Computed values

Crystal  Symmetry  Method  Result
Ba6Mn2Na2O17Ta2  P-3m1, no. 164  r2SCAN+U shifted to the HSE06 gap  direct absorption onset at α = 1 μm⁻¹ 3.48 eV; calculated absorption edge offset above Eg 0.10 eV; direct absorption onset at α = 10 μm⁻¹ 5.27 eV; α_direct at λ = 589 nm 0.00 per μm; ideal solar cell efficiency η (thickness L = 0.5 μm, direct absorption) 1.3 %
MnSiF6·6H2O  P-3, no. 147  HSE06  calculated VBM–CBM gap 5.26 eV